compound  symmetry  case  functional  remark  result
FeAg  No. 166  (10-10)-plane biaxial strain: +1.6%  EAM (force field)  -  volume 15.2 Å3/atom
BiInN2  R-3m  -  SCAN  doubtful: it includes the strain energy of another functional's geometry  ΔE$_f$ 0.59 eV atom⁻¹
WAl  P-6m2  -  LDA (VWN)  -  density of electronic states g(E) within roughly 0.2 eV on either side of the Fermi level 0.621 states/eV per atom; mean Fermi speed 6.276 10⁵ m/s
GeSi7  I-42m  -  r²SCAN  -  elastic constant C$_{33}$ 164.2 GPa; elastic constant C$_{44}$ 81.16 GPa; Poisson's ratio (Voigt–Reuss–Hill average) 0.211; hardness (Vickers, empirical estimate) 10.26 GPa; speed of sound (longitudinal, polycrystalline) 8.231 km/s; aggregate shear-wave velocity V$_S$ 4.984 km/s
Zn$_4$Se$_2$STe  No. 6  -  PBE+D4  -  m$_h$* (harmonic average over directions) 0.241 mₑ
WMoSe$_2$Te$_2$  No. 8  -  rev-vdW-DF2  -  volume 23.1 Å3/atom
PbSnCl$_4$  -  atomically thin sheet, uniaxial strain of +2% parallel to the shortest primitive vector  PBEsol  -  CBM depth below vacuum 4.37 eV
TiNbRu$_4$Al$_2$  No. 123  -  vdW-DF  -  volume 15.0 Å3/atom